{"formula": "In4Rh2IrBa (10-10)", "sg": "R-3m", "case": "5.2 Å film", "xc": "r2SCAN", "surface energy σ [J/m2]": 1.00}
{"formula": "WTaGe2Si2", "sg": "P4/mmm", "xc": "SevenNet-l3i5 (machine-learned potential)", "average volume per atom [Å³ per atom]": 15.0}
{"formula": "InAg3", "sg": "P63/mmc", "xc": "r2SCAN", "computed bandgap energy [eV]": 0.00}
{"formula": "Ga5N2P2As (1 0 0)", "sg": "Imm2", "case": "7.3 Å film", "xc": "GAM", "computed direct band gap [eV]": 0.488}
{"formula": "tetragonal germanium phosphide", "sg": "I4mm", "case": "neutral vacancy on the Ge sublattice, 32-atom cell, Ge-rich", "xc": "PET-OMat-S (machine-learned potential)", "formation enthalpy [eV]": 1.18}
{"formula": "In2CoSc3 (1 1 0)", "sg": "P4/mmm", "case": "4.5 Å film", "xc": "LDA+SOC", "remark": "doubtful: it includes the strain energy of another functional's geometry", "surface energy σ [J/m2]": 1.32}
{"formula": "Ni2PtCo3", "case": "thin (100)-oriented layer, about 11 Å thick (on the ordered crystal's own axes)", "xc": "PBEsol", "lattice parameter a [Å]": 2.558, "unit-cell edge length b [Å]": 7.024, "average nearest-neighbour interatomic distance [Å]": 2.410, "distance between the outermost atomic planes [Å]": 9.836}
{"formula": "CeSeH", "sg": "P63/mmc", "xc": "SOGGA", "density of electronic states g(E) within roughly 0.4 eV on either side of the Fermi level [states/eV per atom]": 2.132, "spin polarisation in the vicinity of the Fermi level [%]": 74.21, "largest local spin magnetic moment μ_spin [μB]": 0.851}